Simulation summary

DFT-r2SCAN gives the (110) surface of TiRu2Al (space group P4/mmm) (4.3 Å film) a calculated band gap of 0.00 eV.
RPBE gives the (10$\bar{1}$0) trigonal Mg$_3$Cd$_3$S$_3$Te$_2$Se surface (space group P31m, No. 157) (6.5 Å film) an ionization energy of 5.70 eV.
DFT-PBE predicts that a germanium atom occupying a silicon lattice site (next to 2 Si, 4 Ti and 3 Zr) in orthorhombic ordered Zr$_{0.5}$Ti$_{0.5}$Si (space group Pmn2$_1$, No. 31) (1 in 16) has a substitution energy of 0.35 eV.
PBE+SOC predicts that the (001) surface of Pt (space group Fm-3m) (9.9 Å film) (remark: doubtful: it includes the strain energy of another functional's geometry) has a surface energy of 1.83 J/m². Experiment gives Pt (Fm-3m) a mean surface energy of 2.28 J/m² (polycrystal).
DFT-r2SCAN predicts that the (110) cubic Cs$_2$YAgF$_6$ surface (space group Fm$\bar{3}$m, No. 225) (13.3 Å film) has an ionization energy of 5.99 eV.
DFT-r2SCAN gives a neutral P vacancy (site 2 of 2) in In4P2AsSb (space group R3m) (32-atom cell, from the pure elements) (remark: doubtful: it includes the strain energy of another functional's geometry) a formation energy of 2.67 eV.
DFT-PBEsol gives the (11$\bar{2}$0) hexagonal NbMoB$_4$ surface (space group P6/mmm, No. 191) (7.7 Å film) a surface energy of 2.72 J/m².
PET-OMat-S (machine-learned potential) gives Cs3SbAsI9 (space group P3m1) a bulk modulus of 8 GPa.
DFT-PBE gives Ga substituting for Zn (site 2 of 3) in 9R-ZnS (space group R3m) (16.7% Ga) a lattice constant a of 3.868 Å, a lattice constant c of 29.03 Å, a mean distance from the doped site to its 4 nearest neighbours of 2.494 Å and a change in volume per atom of 3.798 %.
PET-MAD-S 1.6 (machine-learned potential) predicts that a bromine atom occupying a tellurium lattice site (site 1 of 4) in trigonal WMo$_3$Se$_4$Te$_4$ (space group P3m1, No. 156) (1 in 16) (remark: doubtful: it includes the strain energy of another functional's geometry) has a substitution energy of 0.31 eV.
r²SCAN+rVV10 predicts that a neutral carbon vacancy in rhombohedral CrNbC$_2$ (space group R$\bar{3}$m, No. 166) (28-atom cell) has a density of states within about 0.4 eV of the Fermi level of 0.385 states/eV per atom, a spin polarisation near the Fermi level of 28.38 %, a net spin moment of the cell of 13.49 μB and a largest spin moment on one atom of 2.299 μB.
DFT-r2SCAN predicts that the (100) orthorhombic ordered Hf$_{0.5}$Zr$_{0.5}$O$_2$ surface (space group Cmmm, No. 65) (3.4 Å film) has a mean distance to the nearest neighbour of 2.046 Å, a distance between the film's outermost nuclei of 2.572 Å and a shortest distance between two atoms of 2.026 Å.
DFT-PBE gives an antimony atom occupying a sulfur lattice site (next to 4 Zn) in trigonal MgZnSSe (space group P3m1, No. 156) (1 in 12) a calculated widest gap near the Fermi level of 1.078 eV and a calculated gap between filled and empty levels of 0.000 eV.
DFT-PBEsol gives the (11$\bar{2}$0) trigonal ordered Cd$_{0.5}$Zn$_{0.5}$Se surface (space group P3m1, No. 156) (8.3 Å film) a mean distance to the nearest neighbour of 2.453 Å, a distance between the film's outermost nuclei of 6.907 Å and a shortest distance between two atoms of 2.373 Å.
HSEsol predicts that hexagonal GeO$_2$ has a calculated smallest direct gap of 4.907 eV. When it is measured, the band gap is 6.6 eV (hexagonal, quartz type).
PBE+D3(BJ) gives a neutral nitrogen vacancy (next to 1 Ga) in hexagonal Sr$_6$AlGaN$_6$ (space group P$\bar{6}$, No. 174) (28-atom cell, from the pure elements) (remark: doubtful: it includes the strain energy of another functional's geometry) a formation energy of 2.08 eV.
DFT-PBE gives the (10$\bar{1}$0) rhombohedral ordered Sc$_{0.5}$Al$_{0.5}$N surface (space group R$\bar{3}$m, No. 166) (4.4 Å film) an ionization energy of 3.45 eV.
DFT-PBE gives the (010) monoclinic ordered Hf$_{0.5}$Zr$_{0.5}$H$_2$ surface (space group C2/m, No. 12) (7.0 Å film) a surface energy of 1.80 J/m².
PET-OMat-S (machine-learned potential) gives monoclinic Hf$_4$Ti$_3$IrSi$_8$ (space group Pm, No. 6) a formation energy of -0.69 eV per atom.
WC predicts that hexagonal SiO$_2$ (space group P6$_2$22, No. 180) (remark: doubtful: it includes the strain energy of another functional's geometry) has a formation energy of -2.76 eV per atom. Experimentally, SiO2 (α-quartz, P3121) has a formation enthalpy of -217.5 kcal/mol (rotating-bomb calorimetry).
PET-OMat-S (machine-learned potential) gives monoclinic Cs$_4$Sb$_3$As$_2$P (space group Cm, No. 8) a formation energy of -0.40 eV per atom.
PW91 gives the (010) surface of Ta2O5 (space group Cmmm) (19.5 Å film) an ionization energy of 5.65 eV.
r²SCAN+rVV10 gives the (010) monoclinic ZnCd$_2$Hg$_3$S$_3$Te$_3$ surface (space group Cm, No. 8) (19.5 Å film) (remark: doubtful: it includes the strain energy of another functional's geometry) a surface energy of 0.32 J/m².
DFT-PBEsol gives orthorhombic PtNiGeSi (space group Pmn2$_1$, No. 31) a lattice constant a of 3.499 Å, a lattice constant b of 5.506 Å, a lattice constant c of 5.851 Å, a density of 10.44 g/cm³, a mean distance to the nearest neighbour of 2.399 Å and a shortest distance between two atoms of 2.373 Å.
DFT-PBE gives MoReS2Te2 (space group Imm2) a density of states within about 0.4 eV of the Fermi level of 0.399 states/eV per atom.
WC gives the (001) bct In surface (15.7 Å film) a density of states within about 0.2 eV of the Fermi level of 0.497 states/eV per atom.
r²SCAN+rVV10 gives the (10-10) surface of Ni6AuCu2Sn3 (space group P-3m1) (3.6 Å film) a work function of 4.50 eV.
DFT-PBEsol gives orthorhombic Si$_2$CGe (space group Pmn2$_1$, No. 31) a density of states within about 0.4 eV of the Fermi level of 0.130 states/eV per atom.
SevenNet-0 (machine-learned potential) predicts that monoclinic Ti$_2$PtNiSi$_4$ (space group Pm, No. 6) has a formation energy of -0.57 eV per atom.
PET-OMat-S+D3(BJ) (machine-learned potential) predicts that a neutral indium vacancy in monoclinic InAl$_2$Sb$_3$ (space group Cm, No. 8) (30-atom cell, from the pure elements) has a formation energy of 2.24 eV.
HSE06@PBE predicts that the (110) cubic ZnTe surface (space group F$\bar{4}$3m, No. 216) (10.6 Å film) has a calculated band gap of 2.46 eV. Experiment gives bulk ZnTe (F-43m) a band gap of 2.3 eV (300 K).
DFT-r2SCAN predicts that a tantalum atom occupying a titanium lattice site (site 2 of 3) in orthorhombic Ti$_3$NbC$_2$ (space group Imm2, No. 44) (16.7% Ta) has a lattice constant a of 6.135 Å, a lattice constant b of 6.175 Å, a lattice constant c of 8.559 Å, a mean distance from the doped site to its 3 nearest neighbours of 2.144 Å and a change in volume per atom of 0.073 %.